compound & functional & remark & log10 of an upper limit on the rate constant (cm³ molecule⁻¹ s⁻¹) at 100 °C in the high-pressure limit & log10 of an upper limit on the rate constant (cm³ molecule⁻¹ s⁻¹) at 200 °C in the high-pressure limit & log10 of an upper limit on the rate constant (cm³ molecule⁻¹ s⁻¹) at 300 °C in the high-pressure limit & log10 of an upper limit on the rate constant (cm³ molecule⁻¹ s⁻¹) at 400 °C in the high-pressure limit \\
\hline
bimolecular gas-phase exchange Nb(CH₃)F₄ + Al(CH₃)₃ → Nb(CH₃)₂F₃ + Al(CH₃)₂F & collision theory for hard spheres 5 Å across & not checked against measurements; no saddle was found, and the real rate may be far lower & -9.5 & -9.5 & -9.4 & -9.4 \\
protolytic elimination of HCl from Al(OH)Cl₂ + H₂O to form Al(OH)₂Cl in the gas phase & collision-limit rate theory on CCSD(T)//ωB97X-D3(BJ) & the same calculation in ωB97M-V missed its lab check on rates; no saddle was found, and the real rate may be far lower & -12.0 & -11.4 & -11.1 & -10.8 \\